Computed values

[TM] SrVS3 (space group #221), cell parameters taken from SrSiS3: density of states within about 0.2 eV of the Fermi level = 0.598 states/eV per atom, spin polarisation near the Fermi level = 57.15 %, largest spin moment on one atom = 0.870 μB
[r2SCAN+rVV10] TiTaSe4 (space group C2/m): density of states within about 0.2 eV of the Fermi level = 0.419 states/eV per atom
[LDA] TaSi2 (space group C2/m), -3% uniaxial strain along [001]: density of states within about 0.2 eV of the Fermi level = 0.566 states/eV per atom
[PBEsol] Ti2NbSb (space group P4/mmm), on the lattice of Hf2NbSb: density of states within about 0.2 eV of the Fermi level = 0.914 states/eV per atom, mean Fermi velocity = 2.805 10⁵ m/s
[MS1] Ti4MgSiC2 (space group #187): density of states within about 0.2 eV of the Fermi level = 0.446 states/eV per atom
[LDA] NiSbSe4 (space group #12), pressurized to 2 GPa: density of states within about 0.2 eV of the Fermi level = 0.608 states/eV per atom
[PBEsol] La6CoSn2 (space group #189), under biaxial strain of +1.5% in the (0001) plane: density of states within about 0.2 eV of the Fermi level = 1.270 states/eV per atom, energy relative to the unstrained cell = 2.154 meV/atom, mean in-plane stress, positive in tension = 0.727 GPa
[r2SCAN+rVV10] Pt2Pb5 (space group #166): density of states within about 0.2 eV of the Fermi level = 0.473 states/eV per atom